{"compound": "the aqueous cleavage of the Ga-As bond of Ga(OH)2(H2O)-AsH2 (a cluster model of GaAs) by HF2⁻", "system": "3 further explicit waters, etchant at 1 mol/L, a path on which the metal first binds the new group", "method": "r2SCAN-D4/SMD//B3LYP-D4", "remark": "this method missed its lab check; includes the metal's uptake of water; the metal may hold too few waters", "relative Gibbs energy ΔG of INT2 (bond uncleaved, incoming non-water group bound to the metal, 25 °C, separated reactants as zero) [kJ/mol]": 4.6}
{"compound": "scission of the hafnium–oxygen bond of Hf(OH)₃-OTi(OH)₃, a cluster model of doped or mixed HfO₂, by HF in water", "system": "3 extra explicit H2O, [etchant] = 1 M, incoming ligand coordinates to the metal first", "method": "ωB97M-V/SMD//B3LYP-D4", "remark": "this method missed its lab check; includes the metal's uptake of water; the metal may hold too few waters; forms with a further bridge, which can be much lower, were left out", "relative Gibbs energy ΔG of INT2 (bond uncleaved, incoming non-water group bound to the metal, 25 °C, separated reactants as zero) [kJ/mol]": -85.3}
{"compound": "the aqueous cleavage of the Si-Si bond of SiH2(OH)-SiH(SiH3)2 (a cluster model of silicon) by HF2⁻", "system": "3 further explicit waters, etchant at 1 mol/L, associative path", "method": "r2SCAN-D4/SMD//B3LYP-D4", "remark": "this method missed its lab check", "ΔG(separated reactants → Int2) at 25 °C, with the bond cleaved and a new substituent on the central atom [kJ/mol]": 25.8}
{"compound": "the aqueous oxidation of the Ge-Si bond of Ge(SiH3)3-SiH3 (a cluster model of SiGe) by HO2⁻", "system": "3 further explicit waters, etchant at 1 mol/L, multistep oxidation", "method": "ωB97M-V/SMD//B3LYP-D4", "remark": "this method missed its lab check", "ΔG(separated reactants → intermediate 2) at 25 °C (bond cleavage with no replacement) [kJ/mol]": -4.9}